Calculated properties

Mn3AlC in Pm-3m; DFT (PBEsol); mean linear thermal expansion at 300 K in the full quasi-harmonic approximation by PBEsol 8.4 10⁻⁶/K; share of the positive part of the expansion at 300 K that modes with a negative Grüneisen parameter cancel, by PBEsol 0.00 %
SnPd5Mn2 in Pbam, #55; r2SCAN+rVV10; net moment 0.00 μB per atom